DFT results

TM run on InAl₂BP₄ (#6), phosphorus-site tin (site 4 of 4), on 1 of 16 sublattice sites (remark: doubtful) finished: net spin magnetization integrated over the cell = 0.466 μ_B, largest single-site spin moment (m_max) = 0.099 μ_B